Computed values

r2SCAN+U predicts that Rb2NaVOF5 [I4mm] has an absolute value of the nuclear quadrupole coupling constant of sodium of 0.402 MHz, a frequency of the uppermost Na NQR line of 0.201 MHz, a V$_{zz}$ at the V nucleus of 0.61 ×10²¹ V/m², a vanadium electric field gradient (EFG) asymmetry parameter of 0.00, an absolute value of the nuclear quadrupole coupling constant of vanadium of 0.765 MHz and a frequency of the uppermost V NQR line of 0.164 MHz.

r2SCAN predicts that ScMg3Pd2 [Fd-3m] has an absolute value of the nuclear quadrupole coupling constant of magnesium of 8.18 MHz, a frequency of the uppermost Mg NQR line of 2.38 MHz, a V$_{zz}$ at the Pd nucleus of -5.63 ×10²¹ V/m², a palladium electric field gradient (EFG) asymmetry parameter of 0.00, an absolute value of the nuclear quadrupole coupling constant of palladium of 89.8 MHz and a frequency of the uppermost Pd NQR line of 26.9 MHz.

r2SCAN+rVV10 gives C$_{12}$H$_{13}$NO$_3$S [P2$_1$] an absolute value of the nuclear quadrupole coupling constant of sulfur of 29.9 MHz and a frequency of the uppermost S NQR line of 17.3 MHz.

r2SCAN gives Ba$_2$Ga$_3$MgSn$_4$ [P$\bar{4}$m2] an absolute value of the nuclear quadrupole coupling constant of magnesium of 1.21 MHz and a frequency of the uppermost Mg NQR line of 0.362 MHz.

r2SCAN gives Ga$_2$MnZr [P4/mmm] an absolute value of the nuclear quadrupole coupling constant of manganese of 46.1 MHz, a frequency of the uppermost Mn NQR line of 13.8 MHz, a V$_{zz}$ at the Ga nucleus of 7.88 ×10²¹ V/m², a gallium electric field gradient (EFG) asymmetry parameter of 0.80, an absolute value of the nuclear quadrupole coupling constant of gallium of 32.6 MHz and a frequency of the uppermost Ga NQR line of 18.0 MHz.

r2SCAN gives AuNScZr$_2$ [P4/mmm] an absolute value of the nuclear quadrupole coupling constant of zirconium of 62.7 MHz, a frequency of the uppermost Zr NQR line of 18.5 MHz, a V$_{zz}$ at the N nucleus of 0.57 ×10²¹ V/m², a nitrogen electric field gradient (EFG) asymmetry parameter of 0.00, an absolute value of the nuclear quadrupole coupling constant of nitrogen of 0.284 MHz and a frequency of the uppermost N NQR line of 0.213 MHz.

r2SCAN predicts that Au$_2$Ge$_2$La [I4/mmm] has an absolute value of the nuclear quadrupole coupling constant of germanium of 21.1 MHz and a frequency of the uppermost Ge NQR line of 3.52 MHz.

r2SCAN gives Ge$_3$Nb$_4$V [I4/mcm] an absolute value of the nuclear quadrupole coupling constant of vanadium of 5.06 MHz and a frequency of the uppermost V NQR line of 1.08 MHz.

r2SCAN+U gives Ca$_2$MnO$_6$Ti [P2$_1$/c] an absolute value of the nuclear quadrupole coupling constant of manganese of 2.31 MHz, a frequency of the uppermost Mn NQR line of 0.686 MHz, a V$_{zz}$ at the Ti nucleus of -0.44 ×10²¹ V/m², a titanium electric field gradient (EFG) asymmetry parameter of 0.39, an absolute value of the nuclear quadrupole coupling constant of titanium of 2.65 MHz and a frequency of the uppermost Ti NQR line of 0.558 MHz.

r2SCAN predicts that CoPtTi [Cmcm] has an absolute value of the nuclear quadrupole coupling constant of cobalt of 28.1 MHz and a frequency of the uppermost Co NQR line of 5.90 MHz.

r2SCAN+rVV10 gives Ba$_3$ClGaS$_4$ [Pnma] an absolute value of the nuclear quadrupole coupling constant of chlorine of 4.31 MHz and a frequency of the uppermost Cl NQR line of 2.45 MHz.

r2SCAN gives LaMgPt [Pnma] an absolute value of the nuclear quadrupole coupling constant of magnesium of 2.03 MHz and a frequency of the uppermost Mg NQR line of 0.608 MHz.